Simulation summary

[r2SCAN meta-GGA] Sr₂MgPt₂ in Immm: Sr-site V_zz = -5.69 ×10²¹ V/m², quadrupole asymmetry parameter for strontium = 0.92, Sr NQCC (absolute value) = 42.0 MHz, highest NQR transition frequency for Sr = 6.49 MHz, Mg-site V_zz = 2.79 ×10²¹ V/m², quadrupole asymmetry parameter for magnesium = 0.81
[r2SCAN meta-GGA] Gd₂LuSbO₇ in Imma: Lu-site V_zz = 31.2 ×10²¹ V/m², quadrupole asymmetry parameter for lutetium = 0.25, Lu NQCC (absolute value) = 2635 MHz, highest NQR transition frequency for Lu = 561 MHz, Sb-site V_zz = 10.3 ×10²¹ V/m², quadrupole asymmetry parameter for antimony = 0.39
[r2SCAN meta-GGA] LuAc₂SbO₇ in Imma: Lu-site V_zz = -17.9 ×10²¹ V/m², quadrupole asymmetry parameter for lutetium = 0.82, Lu NQCC (absolute value) = 1507 MHz, highest NQR transition frequency for Lu = 300 MHz, Sb-site V_zz = 12.6 ×10²¹ V/m², quadrupole asymmetry parameter for antimony = 0.21
[r2SCAN+rVV10] C₁₅H₁₀BF₂NO in P1̄: B-site V_zz = -0.27 ×10²¹ V/m², quadrupole asymmetry parameter for boron = 0.58, B NQCC (absolute value) = 0.263 MHz, highest NQR transition frequency for B = 0.139 MHz, O-site V_zz = 14.3 ×10²¹ V/m², quadrupole asymmetry parameter for oxygen = 0.28
[r2SCAN meta-GGA] CaRhGa in Pnma: Ca-site V_zz = -1.16 ×10²¹ V/m², quadrupole asymmetry parameter for calcium = 0.49, Ca NQCC (absolute value) = 1.15 MHz, highest NQR transition frequency for Ca = 0.239 MHz, Rh-site V_zz = -4.24 ×10²¹ V/m², quadrupole asymmetry parameter for rhodium = 0.93
[r2SCAN meta-GGA] YScS₃ in Pnma: Y-site V_zz = 4.54 ×10²¹ V/m², quadrupole asymmetry parameter for yttrium = 0.07, Sc-site V_zz = 2.08 ×10²¹ V/m², quadrupole asymmetry parameter for scandium = 0.18, Sc NQCC (absolute value) = 11.1 MHz, highest NQR transition frequency for Sc = 2.37 MHz
[r2SCAN meta-GGA] Zr₆CuAu in Pm3̄: Zr-site V_zz = 13.2 ×10²¹ V/m², quadrupole asymmetry parameter for zirconium = 0.16, Zr NQCC (absolute value) = 56.2 MHz, highest NQR transition frequency for Zr = 16.8 MHz, Cu-site V_zz = 0.00 ×10²¹ V/m², Au-site V_zz = 0.00 ×10²¹ V/m²
[r2SCAN meta-GGA] La3ZnGa2 in P4/mmm: Zn-site V_zz = 1.24 ×10²¹ V/m², quadrupole asymmetry parameter for zinc = 0.00, Zn NQCC (absolute value) = 3.67 MHz, highest NQR transition frequency for Zn = 1.10 MHz, Ga-site V_zz = -3.06 ×10²¹ V/m², quadrupole asymmetry parameter for gallium = 0.00
[r2SCAN meta-GGA] Li₂Sn₂S₃ in C2/m: Li-site V_zz = -0.049 ×10²¹ V/m², quadrupole asymmetry parameter for lithium = 0.75, Li NQCC (absolute value) = 0.048 MHz, highest NQR transition frequency for Li = 0.026 MHz, Sn-site V_zz = -15.3 ×10²¹ V/m², quadrupole asymmetry parameter for tin = 0.00
[r2SCAN meta-GGA] MnZr₂N₃ in Immm: Mn-site V_zz = -7.55 ×10²¹ V/m², quadrupole asymmetry parameter for manganese = 0.36, Mn NQCC (absolute value) = 60.2 MHz, highest NQR transition frequency for Mn = 17.6 MHz, Zr-site V_zz = -5.27 ×10²¹ V/m², quadrupole asymmetry parameter for zirconium = 0.15
[r2SCAN+U] BaYCuFeO₅ in P4mm: Cu-site V_zz = -6.43 ×10²¹ V/m², quadrupole asymmetry parameter for copper = 0.00, Cu NQCC (absolute value) = 34.2 MHz, highest NQR transition frequency for Cu = 17.1 MHz, Fe-site V_zz = -0.48 ×10²¹ V/m², quadrupole asymmetry parameter for iron = 0.00
[r2SCAN+U] TlSrPuCl₆ in P3̄1c: Tl-site V_zz = 1.51 ×10²¹ V/m², quadrupole asymmetry parameter for thallium = 0.41, Sr-site V_zz = 2.43 ×10²¹ V/m², quadrupole asymmetry parameter for strontium = 0.10, Sr NQCC (absolute value) = 17.9 MHz, highest NQR transition frequency for Sr = 2.98 MHz
[r2SCAN meta-GGA] ScMgAl₂ in Cmcm: Sc-site V_zz = 1.50 ×10²¹ V/m², quadrupole asymmetry parameter for scandium = 0.18, Sc NQCC (absolute value) = 7.99 MHz, highest NQR transition frequency for Sc = 1.71 MHz, Mg-site V_zz = -0.41 ×10²¹ V/m², quadrupole asymmetry parameter for magnesium = 0.84
[r2SCAN meta-GGA] Ni₆CuZn₅ in Immm: Cu-site V_zz = -0.78 ×10²¹ V/m², quadrupole asymmetry parameter for copper = 0.42, Cu NQCC (absolute value) = 4.13 MHz, highest NQR transition frequency for Cu = 2.13 MHz
[r2SCAN+rVV10] SrCaAsI in R3m: Sr-site V_zz = 2.43 ×10²¹ V/m², quadrupole asymmetry parameter for strontium = 0.00, Sr NQCC (absolute value) = 17.9 MHz, highest NQR transition frequency for Sr = 2.99 MHz, Ca-site V_zz = 2.03 ×10²¹ V/m², quadrupole asymmetry parameter for calcium = 0.00
[r2SCAN meta-GGA] LaMg₂Pd₂Ga₂ in R3̄m: La-site V_zz = -3.04 ×10²¹ V/m², quadrupole asymmetry parameter for lanthanum = 0.00, La NQCC (absolute value) = 15.2 MHz, highest NQR transition frequency for La = 3.25 MHz, Mg-site V_zz = 0.10 ×10²¹ V/m², quadrupole asymmetry parameter for magnesium = 0.00
[r2SCAN+rVV10] KCaScCl₆ in P3̄1c: Cl-site V_zz = 4.63 ×10²¹ V/m², quadrupole asymmetry parameter for chlorine = 0.77, Cl NQCC (absolute value) = 9.14 MHz, highest NQR transition frequency for Cl = 5.00 MHz
[r2SCAN meta-GGA] Ca4CuAu3 in Pmm2: Cu-site V_zz = -3.65 ×10²¹ V/m², quadrupole asymmetry parameter for copper = 0.81, Cu NQCC (absolute value) = 19.4 MHz, highest NQR transition frequency for Cu = 10.7 MHz
[r2SCAN meta-GGA] MgPd3Ga2 in P4/mmm: Mg-site V_zz = -0.10 ×10²¹ V/m², quadrupole asymmetry parameter for magnesium = 0.00, Mg NQCC (absolute value) = 0.459 MHz, highest NQR transition frequency for Mg = 0.138 MHz, Ga-site V_zz = -0.63 ×10²¹ V/m², quadrupole asymmetry parameter for gallium = 0.00
[r2SCAN meta-GGA] Y₃NiIn₃Ga₂ in P6̄2m: In-site V_zz = -9.43 ×10²¹ V/m², quadrupole asymmetry parameter for indium = 0.35, In NQCC (absolute value) = 176 MHz, highest NQR transition frequency for In = 29.1 MHz, Ga-site V_zz = -8.02 ×10²¹ V/m², quadrupole asymmetry parameter for gallium = 0.00
[r2SCAN meta-GGA] Au₅Al₂Sn₂ in P1̄: Al-site V_zz = 1.94 ×10²¹ V/m², quadrupole asymmetry parameter for aluminum = 0.58, Al NQCC (absolute value) = 6.89 MHz, highest NQR transition frequency for Al = 1.96 MHz, Sn-site V_zz = -8.14 ×10²¹ V/m², quadrupole asymmetry parameter for tin = 0.78
[r2SCAN meta-GGA] Y₂Rh₂Al in C2/c: Y-site V_zz = 6.16 ×10²¹ V/m², quadrupole asymmetry parameter for yttrium = 0.99, Rh-site V_zz = -13.7 ×10²¹ V/m², quadrupole asymmetry parameter for rhodium = 0.77, Al-site V_zz = -2.24 ×10²¹ V/m², quadrupole asymmetry parameter for aluminum = 0.32
[r2SCAN+U] Ag2NpO4 in C2/m: Ag-site V_zz = -11.9 ×10²¹ V/m², quadrupole asymmetry parameter for silver = 0.29
[r2SCAN+U] Rb2GaPu3O12 in C2/m: Rb-site V_zz = -0.48 ×10²¹ V/m², quadrupole asymmetry parameter for rubidium = 0.54, Rb NQCC (absolute value) = 1.55 MHz, highest NQR transition frequency for Rb = 0.812 MHz, Ga-site V_zz = -6.25 ×10²¹ V/m², quadrupole asymmetry parameter for gallium = 0.05